Simulation summary

PET-MAD-S 1.6 (machine-learned potential) run on Li2Pt2Ga in Immm finished: mean atomic volume = 16.0 A^3/atom
HSE03 run on MnFe8Ni3 in Pmmm, at 10 GPa finished: mean atomic volume = 11.6 A^3/atom